Simulation summary

With HSE06-D3(BJ)//r2SCAN+rVV10, we obtain for a neutral Si atom on Sb's site in clean InSb(110) (1.80 nm² cell) (remark: r2SCAN+rVV10 missed its lab check; its electronic state is in doubt) a segregation energy from the sixth atomic layer to the top atomic layer (negative if favourable) of 0.04 eV, a segregation energy from the sixth atomic layer to the second atomic layer (negative if favourable) of -0.02 eV, a segregation energy from the sixth atomic layer to the third atomic layer (negative if favourable) of 0.04 eV and a segregation energy from the sixth atomic layer to the fourth atomic layer (negative if favourable) of -0.02 eV.